DFT results

crystal  space group  case  functional  remark  result
CuFeSe2  R-3m  initial symmetry R-3m  GGA-PBEsol  -  calculated band-gap energy 0.00 eV
Pb2SnHgTe4  P4/mmm  biaxial ε_∥ = +4.5%, (110) plane  GGA-PBEsol  -  V/N 33.7 Å³/atom
Bi2Se3  C2/c  -  GFN1-xTB (tight binding)  -  total-energy difference E − E_R-3m 58.86 meV atom⁻¹
SrAl2NbO6  R32  -  GGA-PBEsol  -  density of states within about 0.2 eV of the Fermi energy 0.484 states/eV per atom
Ge3Si5  Amm2  uniaxially strained by -1.6% along [010]  r2SCAN meta-GGA  -  lowest zone-center optical phonon frequency (negative if imaginary) 80.28 cm-1
TaTiC2  P4/mmm  uniaxially strained by +0.8% along [100]  SCAN  -  density of states within about 0.2 eV of the Fermi energy 0.279 states/eV per atom; mean magnitude of the group velocity on the Fermi surface 7.418 10⁵ m/s
Ge3Si3N8  C2  -0.8% biaxial strain in the (001) plane  GGA-PBEsol  doubtful  direction-averaged hole mass m_h (harmonic mean) 1.431 m_0
SrCa2F6  P-3m1  biaxial ε_∥ = -2.4%, (0001) plane  GGA-PBE  -  calculated band-gap energy 6.96 eV
beta-Ga2O3  -  biaxial ε_∥ = -2%, (100) plane  PET-OMAD-S (machine-learned potential)  -  strain energy 6.324 meV atom⁻¹; mean in-plane stress σ_∥ (positive = tensile) -4.834 GPa
Cd2SSe  R3m  +3% (0001) biaxial strain, out-of-plane dimension fixed  HSE06@PBE  -  calculated band-gap energy 1.45 eV
ThP2C  R-3m  -  GGA-PBEsol  -  heat of formation -0.07 eV per atom
InGaAlSb3  P3m1  +1.5% biaxial strain in the (0001) plane, other dimensions held  AM05  -  strain energy 4.118 meV atom⁻¹; mean in-plane stress σ_∥ (positive = tensile) 1.577 GPa
W2Mo2S7Se  -  sheet, +2% biaxial strain in its plane  GGA-PBE  -  electron effective mass 0.36 m_0
Sb4OSe4Te  Cm  biaxial ε_∥ = -0.5%, (100) plane  PBE+D3(BJ)  -  calculated band-gap energy 0.00 eV
Cs2AgGaF6  Fm-3m  -  HSE06 hybrid DFT  -  calculated min. direct gap 4.729 eV
rock-salt ZrN  Fm-3m  -2.4% uniaxial strain along [110], other dimensions held  SevenNet-l3i5 (machine-learned potential)  -  strain energy 9.166 meV atom⁻¹; uniaxial normal stress (compression negative) -10.25 GPa
Cd3MgZnSeTe4  C222  -  r2SCAN meta-GGA  -  calculated min. direct gap 1.445 eV
Be3Hg2ZnTe6  P3m1  -  PET-MAD-S 1.6 (machine-learned potential)  without LO-TO splitting  maximum zone-center phonon frequency (no LO-TO splitting) 481 cm-1
Ta2O5  Cmmm  uniaxially strained by -2% along [010]  GGA-PBE  -  lowest zone-center optical phonon frequency (negative if imaginary) -70.86 cm-1
Pb3SnTi2O9  P4/mmm  -  vdW-DF-cx  -  calculated band-gap energy 1.79 eV
SrHF  F-43m  biaxial ε_∥ = -0.75%, (001) plane  GGA-PBE  -  strain energy 0.597 meV atom⁻¹; mean in-plane stress σ_∥ (positive = tensile) -0.766 GPa
Na3Ag3O2I2  P-4m2  biaxial ε_∥ = -2%, (001) plane  MACE-MPA-0 (machine-learned potential)  -  V/N 20.2 Å³/atom
beta-Si3N4  -  initial structure: P63  r2SCAN meta-GGA  -  total-energy difference E − E_P63/m 0.00 meV atom⁻¹
HfRuN2  P4/mmm  -  GGA-PBEsol  -  magnetization M 0.11 Bohr magnetons per atom
Mn2IrCu  C2/m  lattice fixed to that of Mn2IrPd  GGA-PBEsol  -  maximum site-projected spin moment 3.125 μB
B3N2Sb  P-6m2  -  rev-vdW-DF2  -  calculated band-gap energy 0.00 eV
WMoSb2  P-6m2  -0.8% biaxial strain in the (10-10) plane  GGA-PBE  -  V/N 19.9 Å³/atom
MgZnSn4O10  Amm2  +2% (001) biaxial strain, out-of-plane dimension fixed  r2SCAN meta-GGA  -  strain energy 10.29 meV atom⁻¹; mean in-plane stress σ_∥ (positive = tensile) 6.426 GPa
Ag3Cu3NAs  Pmmm  -  PET-OMAD-S (machine-learned potential)  -  V/N 21.7 Å³/atom
CsSnClIBr  P4/mmm  uniaxially strained by -2.4% along [100]  GGA-PBE  -  direction-averaged hole mass m_h (harmonic mean) 0.050 m_0; uniaxial normal stress (compression negative) -0.990 GPa
K3Cl2I  P-6m2  8 GPa  HSEsol  -  calculated band-gap energy 4.38 eV
Cd2SnGeO6  R3  -  MACE-MPA-0 (machine-learned potential)  -  V/N 12.7 Å³/atom